Calculated properties

NbW3 (P4/mmm); r2SCAN; 300 K lattice-scattering resistivity in the basal plane: 4.065 μΩ·cm; c-axis resistivity due to electron-phonon scattering at 300 K: 4.170 μΩ·cm; λ: 0.199; 300 K electron mean free path: 24.13 nm
CaLa<sub>2</sub>InN (P4/mmm, #123), on the lattice of SrLa2InN; r2SCAN (remark: doubtful); 300 K lattice-scattering resistivity in the basal plane: 100.3 μΩ·cm; c-axis resistivity due to electron-phonon scattering at 300 K: 93.90 μΩ·cm; λ: 0.339; 300 K electron mean free path: 5.842 nm
Sc<sub>3</sub>AuIn<sub>2</sub>Al<sub>3</sub> (P-62m, #189); r2SCAN; 300 K lattice-scattering resistivity in the basal plane: 40.63 μΩ·cm; c-axis resistivity due to electron-phonon scattering at 300 K: 49.74 μΩ·cm; λ: 0.328; 300 K electron mean free path: 5.878 nm
V<sub>2</sub>Ru (P-3m1, #164), on the lattice of Ta2Ru; r2SCAN; 300 K lattice-scattering resistivity in the basal plane: 47.04 μΩ·cm; c-axis resistivity due to electron-phonon scattering at 300 K: 37.42 μΩ·cm; λ: 0.532; 300 K electron mean free path: 4.900 nm